DFT results

- TiNi2Pt (P4/mmm), +3% biaxial strain in the (001) plane: DFT-r2SCAN (remark: doubtful: the average over energy may be far from the value at the Fermi level itself, and can even change the other way) near-Fermi-level density of states (DOS, window half-width ≈ 0.2 eV) 0.508 states/eV per atom
- ScZr₃Co₈ (R3m): MACE-MPA-0 (machine-learned potential) average volume per atom 14 Å³ per atom
- rhombohedral Lu₆MoO₁₂ (R3̄): DFT-HSE06 theoretical minimum direct band gap 3.711 eV
- Cu2Sb-type manganese aluminum germanide (P4/nmm): HISS near-Fermi-level density of states (DOS, window half-width ≈ 0.2 eV) 0.286 states/eV per atom, spin polarization near the Fermi level -48.27 %, largest single-site spin moment (m_max) 3.559 μB; vs measured: ordered moment = 1.7 μB (Cu2Sb type, for Mn, M(I) site)
- TiGeO4 (P-421m): DFT-r2SCAN enthalpy of formation -2.6 eV/atom
- Sr₆In₂O (Fm3̄m), under uniaxial strain of +1% in the [111] direction: DFT (LDA) near-Fermi-level density of states (DOS, window half-width ≈ 0.2 eV) 1.236 states/eV per atom
- TiCuPt₃Al (Amm2): DFT-PBEsol enthalpy of formation -0.7 eV/atom
- MgTiIrGa (F4̄3m): DFT (LDA) electron band mass 0.88 mₑ
- MnCoBi₃ (Cmmm), fixed MnRhBi₃ cell: DFT-r2SCAN average nearest-neighbor distance 2.722 Å, mean distance d_avg of the 9 nearest atoms from the Co site 2.748 Å
- SrPbGe₂O₆ (Fm3̄m): DFT-HSE06 enthalpy of formation -1.8 eV/atom
- Tl4Se5Te (I4/m), at 2 GPa: DFT-r2SCAN cell parameter a 9.551 Å, lattice constant c 5.885 Å, density 8.289 g cm⁻³, average nearest-neighbor distance 2.894 Å, shortest Tl–neighbor distance in the first coordination shell 2.953 Å, largest Tl–ligand distance in the first coordination shell 3.105 Å
- ReW3O12 (Im-3m): PET-OMat-S (machine-learned potential) average volume per atom 14 Å³ per atom